Computed values

| Formula | Space group | System | Theory | Remark | Result |
|---|---|---|---|---|---|
| H_i in a-SnO$_2$ | - | S6 (156-atom structural model) | HSE06 (relaxed in HSE06) + transition-state theory with r²SCAN prefactors | a learned potential made the glass; the activation energy is too high, to judge by measurements on In-Ga-Zn oxides | E$_a$(D) of the defect (q = +1, 100–400 °C) 1.30 eV; log10 D$_0$ (cm²/s), q = +1, 100–400 °C -1.9 |
| HfO$_2$ film on the Si(001) substrate | - | Si atom (bonded to 1 O at 1.60 Å and 3 Si at 2.33 to 2.53 Å; bonded to the added O; 0.5 Å into the Si from the interface) at a Si dangling bond (backed by three Si) with added O (charge -1; 0.1 Å into the amorphous HfO2 from the interface) in a stack | HSE06 ΔSCF | atoms' shifts narrowly missed their lab check; one small model of the interface; the frozen core made Si's shifts 12% too large in test molecules | Si 2p core-level binding-energy shift ΔE$_B$ from the average peak position inside the pristine silicon 0.35 eV |
| α-aluminium oxide | - | W interstitial defect, M$_{tot}$ = 1 μ_B at q = +5, M$_{tot}$ = 0 μ_B at q = +4 | DD-r²SCAN | one charge is never the lowest (negative U); the same atoms are lower as another defect; it has rearranged away from the named sites; a lower electronic state was found; an unsure charge correction; one vibration describes it poorly; such values missed their lab check | Huang–Rhys factor on the q = +5 potential energy surface, starting from the q = +4 structure 43; accepting-mode phonon energy ħΩ for charge state +5, along the +5/+4 configuration coordinate 43 meV; Huang–Rhys factor on the q = +4 potential energy surface, starting from the q = +5 structure 31; accepting-mode phonon energy ħΩ for charge state +4, along the +5/+4 configuration coordinate 47 meV; emission linewidth at 0 K for electron capture by the +5 charge state 0.53 eV; emission FWHM at 0 K for hole capture in charge state +4 0.61 eV |
| amorphous InGaZnO$_4$ quenched at 3 K/ps | - | random O atom, in the absence of defects | LAK with a full core hole on r²SCAN geometries | such values missed their lab check; a learned potential made the glass | average O K-edge NEXAFS onset energy (7 sites each bonded to 1 In and 2 Ga, 0.25 Mb cross-section criterion, 1 eV broadening, aligned using the experimental ZnO peak) 532.35 eV; arithmetic mean of the oxygen K-edge onsets of the 8 sites with bonds to 1 indium, 1 gallium and 1 zinc atoms (defined at 0.25 Mb, 1 eV spectral broadening, energy axis calibrated with the measured ZnO peak) 531.92 eV; arithmetic mean of the oxygen K-edge onsets of the 4 sites with bonds to 1 indium, 1 gallium and 2 zinc atoms (defined at 0.25 Mb, 1 eV spectral broadening, energy axis calibrated with the measured ZnO peak) 532.40 eV; average O K-edge NEXAFS onset energy (3 sites each bonded to 1 In and 3 Zn, 0.25 Mb cross-section criterion, 1 eV broadening, aligned using the experimental ZnO peak) 531.91 eV; E$_{centroid}$ (O K-edge XAS, 528–548 eV, 1 eV broadening, calibrated to expt. ZnO peak, avg. of 64 sites) 538.50 eV; lowest of 64 site-resolved oxygen K-edge absorption centroids (taken from 528 to 548 eV, spectra broadened by 1 eV and calibrated to the experimental ZnO peak) 537.64 eV |
| GaAs (gallium(III) arsenide) | No. 216 | V_As at the As core of the full 60° dislocation, Burgers vector 1/2⟨110⟩, line along ⟨110⟩, glide plane (111), core structure: glide set, with a 5/7 ring and a single period, one defect per 16.0 Å of line | r²SCAN | this method missed its lab check in Si; includes the potential of a charged line, which depends on the cell | dislocation binding energy with the Fermi level at the middle of the band gap, positive if attractive, defect charge +1 in the bulk and -1 at the dislocation core 2.61 eV; segregation energy to the dislocation for charge state +1, sign chosen so that positive means attraction 2.37 eV; segregation energy to the dislocation for charge state -1, sign chosen so that positive means attraction 2.80 eV |
| In atom inserted into amorphous Zr$_2$Al$_2$O$_7$ | - | ε$_F$ = E$_g$/2, referenced to the VBM | DD-PBE0 on r²SCAN geometries | not checked against measurements; a learned potential made the glass | thermodynamically stable charge state 3 e |
| amorphous InGaO_x (In/Ga = 1/5) | - | O atom (of a hydroxyl; neighbours Ga at 2.02 Å (which has 5 O), Ga at 2.15 Å (5 O), In at 2.32 Å (6 O); H at 0.991 Å; 0.99 Å from the defect) at interstitial H (charge +1; as a hydroxyl; nearest metals Ga at 2.5 Å, Ga at 2.6 Å, In at 2.8 Å, Ga at 2.8 Å and Ga at 2.8 Å), 1 eV broadening, energies calibrated against the measured ZnO peak | r²SCAN with a full core hole | such values missed their lab check; a learned potential made the glass; includes a lasting rearrangement of the glass | O K-edge XANES onset energy at σ = 0.25 Mb 533.72 eV; center of mass of the O K-edge XAS spectrum between 528 and 548 eV 539.64 eV; position of the 1st of 2 absorption peaks at the O K edge 536.7 eV; O K-edge NEXAFS peak energy (2nd peak out of 2) 540.3 eV |
| amorphous GaZnO_x (Ga/Zn = 1/1) | - | O atom (bonded to 1 Ga and 3 Zn; 3.93 Å from the defect) at interstitial H (charge -1; as a hydroxyl; nearest metals Zn at 2.6 Å, Ga at 2.6 Å, Zn at 2.7 Å, Zn at 2.8 Å and Ga at 2.9 Å) | LAK on r²SCAN geometries | such values missed their lab check; a learned potential made the glass; metals trap two of the electrons | C_Q (e²qQ/h) of ¹⁷O 2.96 MHz |
| bare Mo(110) | - | surface Mo atom (bonded to 10 Mo, and to Si of the adsorbate; level with the adsorbate-free surface's top heavy atom; one of 4 alike) beside reacted SiBr4 (split into BrSi (on Mo) and 3 × Br (on Mo)), coverage 0.89 per nm² | PBEsol ΔSCF on r²SCAN+rVV10 geometries | its lab check passed, but had no case like this; other products may be lower | Mo 3d5/2 BE (vs. E$_F$, one-point calibration to experiment) 227.56 eV; Mo 3d5/2 BE shift from the substrate signal -0.34 eV |
| HCO on CH$_2$CHCH$_2$/Rh(211) at a precoverage of 2.8 CH$_2$CHCH$_2$/nm² | - | periodic surface cell of 1.07 square nanometres | RPBE//rev-vdW-DF2 | the same calculation in rev-vdW-DF2 missed its lab check on clean surfaces; an adsorbed state may be short-lived | formation energy E$_f$ with respect to gaseous CH$_4$, H$_2$O and H$_2$ 2.11 eV; change in E$_{ads}$ with respect to the pristine surface (positive = less strongly bound) 0.21 eV |
| hydroxylated wurtzite ZnO(0001) surface with 5.6 OH per nm² in bridge sites | - | B atom (in B2H6; bonded to 3 H, and to O of the surface) of reacted B2H6 (rearranged), areal coverage of 0.92 per square nanometer | r²SCAN on r²SCAN+rVV10 geometries | the slab has an unscreened polarization field; other products may be lower | ground-state Bader charge of B 1.98 e; Bader charge of B with the core hole (hole charge included) 0.65 e; increase in the adsorbate's Bader electron population with the core hole (an overestimate of the charge transfer) 0.53 |
| Sc_Al defect near the interface between amorphous Al$_2$O$_3$ and the amorphous InGaZnO$_4$ beneath it | - | 0.5 Å into the amorphous Al2O3 from interface 2, at a site bonded to 4 O, Fermi level at the VBM of amorphous InGaZnO4, against hcp Sc and fcc Al | HSE | one site in one model; a hybrid's energy for a metal is a doubtful reference; not checked against measurements | formation energy (q = 0) -0.41 eV |
| gaseous LaCpBr | - | name: bromo(cyclopentadienyl)lanthanum | ωB97M-V//ωB97X-D3(BJ) | not checked against measurements; spin-contaminated | EA_ad 0.79 eV |
| bare Ti(0001) | - | ordered monolayer of the amine C4H11N (R-NH2 → RNH2*, R = butyl), 5.39 molecules per nm², 2 per cell | BEEF-vdW on rev-vdW-DF2 geometries | not checked against measurements; r2SCAN+rVV10's magnetism here may be an artefact | φ (uncoated substrate) 4.53 eV |
| zinc-blende GaP | F-43m | S on P's site next to a vacancy of Ga, in its lowest form at each charge | r²SCAN | not checked against measurements | (2−/1−) thermodynamic transition level above the valence band edge 0.65 eV; d(E$_T$ − E$_V$)/dp, -1/-2 level -7 meV/GPa; rate of change with pressure of E$_C$ − E$_T$ for the (-1/-2) level -12 meV/GPa |
| amorphous In-Ga-Zn oxide (In:Ga:Zn = 2:1:3) | - | O atom (bonded to 2 In and 2 Zn; 2.68 Å from the defect) at an O vacancy (charge 0; the missing O was bonded to 2 In and 2 Zn; nearest metals In at 1.6 Å, Zn at 1.8 Å, In at 2.3 Å, Zn at 2.5 Å and Zn at 3.4 Å) | LAK on r²SCAN geometries | such values missed their lab check; a learned potential made the glass | C_Q (e²qQ/h) of ¹⁷O -1.23 MHz |
| amorphous InZnO_x (In/Zn = 1/3) | - | In atom (bonded to 5 O; 2.68 Å from the defect) at interstitial H (charge +1; as a hydroxyl; nearest metals Zn at 2.2 Å, Zn at 2.5 Å, In at 2.7 Å, In at 2.8 Å and Zn at 2.8 Å) | LAK on r²SCAN geometries | such values missed their lab check, which had only other elements; a learned potential made the glass | ¹¹⁵In nuclear quadrupole coupling constant (C_Q) -224 MHz |
| amorphous oxide with a metal composition of In:Ga:Zn = 2:3:1 | - | Ga atom (bonded to 4 O; 2.41 Å from the defect) at an O vacancy with one H 3.0 Å away (charge -1; as H on metal; the missing O was bonded to 2 Ga and 1 Zn; the metals nearest to the vacant site are Zn at 1.8 Å, In at 2.0 Å, In at 2.5 Å, Ga at 3.3 Å and Ga at 3.5 Å) | HSE06 on r²SCAN geometries | such values missed their lab check; a learned potential made the glass; metals trap two of the electrons, and in HSE06 such forms are almost never as stable as charge +1; includes a lasting rearrangement of the glass | gallium-71 quadrupolar coupling C_Q -15.2 MHz |
| bulk diffusion of Sn in Ru | - | - | RPBE | the same calculation in r2SCAN missed its lab check | Q = E$_f$ + E$_m$ (E$_f$ = 0 if no defect must form) 4.45 eV |
| ($\bar{1}$11) surface of HfF$_4$ | - | ligand transfer F* + AlCl(CH3)2 → Cl* + AlF(CH3)2, which hands Cl to a top Hf atom (originally bonded to 6 F), in-plane supercell area: 1.78 nm2 | transition-state theory on rev-vdW-DF2//r²SCAN+rVV10 | r2SCAN+rVV10 missed its lab check on barriers; a higher saddle may lie on the way; a lower path may exist; the products lie above the transition state | lg(k/s⁻¹) at 150 °C, reactant already adsorbed 10.0; lg(k/s⁻¹) at 250 °C, reactant already adsorbed 10.4; lg(k/s⁻¹) at 350 °C, reactant already adsorbed 10.7 |
| amorphous HfO2 with 6.7 OH per nm², then modified (added HCl: 5.0 per nm²) | - | recoil ejection of HfCl3 from the surface, kick along the outward normal to the group HfCl3 as a whole with ligands that it shared with its neighbours, which has 4 Hf-O and 1 Cl-Hf bonds to the surface and whose Hf lies 1.85 Å below the highest atom, 1.19 nm² cell at 0 K | r²SCAN | a learned potential made the glass; on a coarse k-mesh that may miss the band edges | calculated band-gap energy of the slab before the impulse is applied 4.38 eV |
| wurtzite GaN | P63mc | Mn on Ga's site next to a vacancy of Ga, charge 0, spin 5/2, about Cs symmetry, nucleus: Ga with 4 N at 1.93 to 1.95 Å, 3.16 Å from the atom with the most spin, mean of 2 alike | PBEsol on HSE06 geometries | may be spin-contaminated; not a gapped ground state in this method; the isotropic part lacks core polarization | ⁶⁹Ga isotropic hyperfine coupling 31.7 MHz; axial hyperfine coupling constant b of ⁶⁹Ga (with A∥ = a + 2b) 1.84 MHz |
| an adatom of Pd on free-standing monolayer 1T-ZrS2 | - | - | r²SCAN+rVV10 | not checked against measurements | binding energy of the free neutral atom to the sheet (positive if bound) 3.95 eV |
| gaseous NbF5(OMe2) | - | name: (dimethyl ether)pentafluoroniobium | ωB97X-D3(BJ) | - | Hirshfeld charge q(Nb) 1.03 e; Hirshfeld q$_{min}$(F) -0.26 e; Hirshfeld charge of the most positive fluorine atom -0.22 e; total Hirshfeld charge on the dimethyl ether ligand 0.24 e |
| antipolar o-Hf$_{0.5}$Zr$_{0.5}$O$_2$ (Pbca) with 6.25% of cation sites occupied by Sc and 3.12% by W | - | stress-free, Zr$_{15}$Hf$_{14}$Sc$_2$WO$_{64}$ SQS supercell, one configuration | LDA | not checked against measurements | shortest axis of the pseudocubic unit cell 4.958 Å; b$_{pc}$ (a$_{pc}$ ≤ b$_{pc}$ ≤ c$_{pc}$) 5.009 Å; length of the longest pseudocubic cell edge 5.184 Å |
| beta-Ga2O3 | C2/m | Mo on Ga's site, charge 0, spin 3/2, on the Ga site with 6 O at a mean 2.00 Å, about Cs symmetry, nucleus: Ga with 4 O at 1.83 to 1.87 Å, 3.43 Å from the atom with the most spin, mean of 2 alike | HSE | the isotropic part lacks core polarization | ⁶⁹Ga isotropic hyperfine coupling 13.4 MHz; axial hyperfine coupling constant b of ⁶⁹Ga (with A∥ = a + 2b) 0.69 MHz |
| β-Si$_3$N$_4$(0001) surface terminated with 6.0 NH$_2$ and 6.0 NH per nm² | - | band of the torsion of CH3 bonded to C (mixed with the rock of CH3 bonded to C; skeletal bend at Ru bonded to six C and N; one mode per cell) at the reacting site after the step Ru(dmbd)(CO)3 → Ru(dmbd)(CO)2* + CO (dmbd = 2,3-dimethylbutadiene), slab model with a cell area of 1.5 nm² | r²SCAN+rVV10 | not checked against measurements; the product may have lower forms | I$_{IR}$ per cell (E ⊥ surface) 0.1 km/mol |
| Si dangling bond (backed by three O) with Sb in place of the Si near the interface of SiO2 on Si(110) | - | at a depth of 4.3 Å in amorphous SiO$_2$ from interface 2 | HISS | one site in one model; not checked against measurements | passivation reaction energy (negative if exothermic) exchanging atoms with rhombohedral Sb and Si (Fermi level at mid-gap of Si) 2.23 eV |
| hexagonal lanthanum(III) oxide | - | complex of a vacant O site and substitutional Al on the La site, q = +2, O sites with O–La = 2.73 Å (×6) and O–La = 2.37–2.45 Å (×4), respectively | r²SCAN | - | net atomic charge from Bader analysis for one La atom 5.6 Å from the center of the defect 2.11 e |
| the aqueous cleavage of the Si-O bond of Si(OSiH3)(OH)2-OSiH3 (a cluster model of SiO2) by water | - | 4 further explicit waters, in pure water, associative path | PBE0-D3(BJ)/SMD//B3LYP-D4 | this method missed its lab check; in ωB97M-V/SMD it lies below a neighboring minimum, so is no barrier from that side | G$_{rel}$ of the 3rd TS (H transfer, T = 25 °C, zero at separated reactants) 72.9 kJ/mol |
| α-cristobalite SiO$_2$(101) with 4.9 NH$_2$ per nm² | - | etch step (*O)3Si(NH2) + H2O(g) → (*O)3Si(OH) + NH3(g) (H2O replacing NH2), lateral cell size: 1.63 nm² | transition-state theory on r²SCAN+rVV10 | this method missed its lab check on barriers; the surface is metastable, as it has a lower form | base-10 logarithm of the reaction rate in s⁻¹ per unoccupied site, starting from the gaseous reactant at 1 Torr and 25 °C -12.1; base-10 logarithm of the reaction rate in s⁻¹ per unoccupied site, starting from the gaseous reactant at 1 Torr and 250 °C -6.2; base-10 logarithm of the reaction rate in s⁻¹ per unoccupied site, starting from the gaseous reactant at 1 Torr and 600 °C -3.0; log10 of the rate constant in s⁻¹ for passage from the adsorbed state through the TS at 25 °C -10.6; log10 of the rate constant in s⁻¹ for passage from the adsorbed state through the TS at 250 °C -1.1; log10 of the rate constant in s⁻¹ for passage from the adsorbed state through the TS at 600 °C 4.0 |
| adsorbed aniline on the bare (110) face of IrO$_2$ | - | molecularly adsorbed at 0.83 per nm² | vdW-DF2 | the same calculation in r2SCAN+rVV10 missed its lab check; the thin slab distorts | adsorption energy E$_{ads}$ (negative = exothermic) -2.68 eV |